Simulation summary

formula  case  method  remark  result
ring species cyclo[CH(SiH₃)CHCHCHCH] adsorbed on Si-terminated PtSi(011), axes ordered b < a < c  -  r2SCAN+rVV10//rev-vdW-DF2  the same calculation in rev-vdW-DF2 missed its lab check  adsorption energy (negative if bound) -2.38 eV; formation energy (against SiH4(g), CH4(g) and H2(g)) 4.38 eV
single Mn adatom on monolayer h-BN  no chemical reaction with the support  rev-vdW-DF2  the same calculation in r2SCAN+rVV10 missed its lab check  binding energy against the free atom (positive if bound) 0.16 eV
freestanding Hf₀.₅Zr₀.₅O₂ membrane with (010) faces and 6 cation layers, derived from the polar oIII polymorph (Pca2_1)  [001] polar axis, layer-by-layer Hf/Zr ordering, biaxial strain ε = +1.5%, adsorbate-free  r2SCAN+rVV10  not checked against measurements; it may have no barrier to the lower form; only metastable  surface stress along the cell's 5.14 Å edge (positive if tensile) -2.62 N/m; surface stress perpendicular to the cell's 5.14 Å edge (positive if tensile) 1.00 N/m; magnitude of the shear surface stress along the cell's 5.14 Å edge 0.05 N/m
a-SiO₂ with 4.1 surface OH sites per nm²  band of the scissor of SiH2 bonded to I and O (one mode per cell) at the reacting site after the step O-H* + SiH2I2 → O-SiH2I* + HI, cell area 1.5 nm²  PBEsol  not checked against measurements; one small patch, and a learned potential made the glass; the product may have lower forms  infrared intensity (per cell, field normal to the surface) 22 km/mol